Computed values

crystal & symmetry & case & functional & remark & result \\
\hline
PbSi3C3Sn & Pm & - & PET-OMAD-S (machine-learned potential) & doubtful: it relaxed to a cell whose proportions differ from the given one's by over 8% & heat of formation 0.50 eV atom⁻¹ \\
monoclinic Hg2As3Br & C2/c & - & DFT (PBEsol) & without LO-TO splitting & ω_max(Γ) 258 1/cm \\
gamma-Ba4Ta2O9 & P6_3/m & - & HSE06+BSE & doubtful: differences from other cells or methods may come from unequal k-meshes, smearings or other settings & lowest direct exciton binding energy 1.058 eV \\
tetragonal Zr2FeRh intermetallic & P4/mmm & - & MACE-MPA-0 (machine-learned potential) & without LO-TO splitting & ω_max(Γ) 217 1/cm \\
orthorhombic Hf2Sn intermetallic & Cmmm & (100)-plane biaxial strain: -1% & hybrid DFT (HSE06) & - & cell volume per atom 21.4 A^3/atom \\
monoclinic InGaAl4P2As4 & Cm & - & hybrid DFT (HSE06) & - & theoretical lowest direct bandgap 2.399 eV; harmonic average of the effective mass of holes over crystal directions 0.249 m_0 \\
α-WO3 & P4/ncc & (001)-plane biaxial strain: +2% & HISS & - & highest zone-center phonon frequency of the computed cell 1123 1/cm; ΔE vs. the undeformed cell 11.76 meV per atom; average in-plane stress (tensile positive) 8.446 GPa \\
CsIF2 & P63/mmc & - & vdW-DF3-opt1 & - & heat of formation -2.13 eV atom⁻¹ \\
trigonal cesium potassium iodide CsK2I3 & P-3m1 & - & TM & - & heat of formation -1.71 eV atom⁻¹ \\
orthorhombic BaMnNiSbAs & C222_1 & - & SevenNet-l3i5 (machine-learned potential) & - & compression modulus 47 GPa \\
tetragonal Mn4CP & I422 & - & hybrid DFT (HSE06) & doubtful: it relaxed to a cell whose proportions differ from the given one's by over 8% & density of states N(E) averaged over approximately E_F ± 0.2 eV 0.324 states/eV per atom; spin polarization near E_F -21.26 %; maximum spin magnetic moment on a single atom 3.705 μ_B \\
cubic IrPS & P2_13 & - & DFT (PBEsol) & - & theoretical band gap 1.61 eV \\
orthorhombic hafnium molybdenum carbide HfMo3C4 & Cmmm & - & PET-OMat-S (machine-learned potential) & - & compression modulus 288 GPa \\
tetragonal Cu3Al intermetallic & I4/mmm & - & PET-OMAD-S (machine-learned potential) & - & cell volume per atom 11.9 A^3/atom \\
tetragonal rubidium gold iodide Rb3AuI2 & I4/mmm & - & DFT-LDA & - & heat of formation -1.17 eV atom⁻¹ \\
cubic TiNbVW intermetallic & F-43m & (001) plane strained biaxially by +1.5%, remaining dimensions unchanged & hybrid DFT (HSE06) & - & minimum optical phonon frequency ω_min at the Γ point (imaginary modes negative) 128.7 1/cm \\
cubic tungsten germanide WGe & P2_13 & [111] axis strained uniaxially by -4.5% & MS-B86bl & - & density of states N(E) averaged over approximately E_F ± 0.2 eV 0.601 states/eV per atom \\
AgBO2 & I-42d & - & PET-MAD-S 1.6 (machine-learned potential) & - & modulus of rigidity (Hill average) 85.65 GPa; VRH Young's modulus 224.8 GPa; elastic stiffness constant C11 338.0 GPa; elastic stiffness constant C12 120.3 GPa; elastic stiffness constant C13 154.2 GPa; elastic stiffness constant C33 268.9 GPa \\
trigonal In3BN3P & P3m1 & (11-20)-plane biaxial strain: -2% & r2SCAN+SOC & - & ΔE vs. the undeformed cell 10.57 meV per atom; average in-plane stress (tensile positive) -5.762 GPa \\
orthorhombic silver gold oxide AgAuO2 & Pmmm & - & DFT-LDA & without LO-TO splitting & ω_max(Γ) 571 1/cm \\
orthorhombic ordered Cd0.2Mg0.8Se0.8Te0.2 & Imm2 & - & DFT (r2SCAN) & without LO-TO splitting & ω_max(Γ) 318 1/cm \\
tetragonal V2IrCu intermetallic & P4/mmm & - & DFT (PBEsol) & - & cell volume per atom 13.0 A^3/atom \\
tetragonal yttrium scandium telluride YScTe & P4/nmm & - & DFT (PBEsol) & - & compression modulus 75 GPa \\
rhombohedral ordered ZnSn0.5Si0.5O3 & R3 & - & HLE16 & - & m_e* 0.34 m_0 \\